[HSEsol] cubic Hg3O12SrTi4 (No. 204): calculated direct gap Eg^dir = 3.02 eV, crystallographic density Dx = 8.03 g/cm^3, energy relative to competing phases = 42 meV per atom
[DFT (r2SCAN)] rhombohedral MnSb7 (No. 166): Ep,mid/Ep,max of the three principal plasma energies = 0.86, solar absorptance of a flat surface = 15 %, luminous transmittance in daylight (10 nm film) = 13 %, −ε1/ε2 at 633 nm = 1.59, reflectance (633 nm) = 85 %, variation of reflectance R with polarisation at 633 nm = 2 points
[r2SCAN+rVV10] tetragonal Au2Cd2Cs (110) surface (No. 139): work function Φ = 3.3 eV
[DFT (r2SCAN)] rhombohedral As2O3 (diarsenic trioxide) (No. 161): crystallographic density Dx = 4.25 g/cm^3, atomization energy per atom = 4.02 eV per atom; vs experimental value: As2O3 (arsenolite (cubic), Fd-3m): density 3.865 g/cm³ (298 K); As2O3 (phase not stated): cohesive energy 4.16 eV per atom (heats of formation)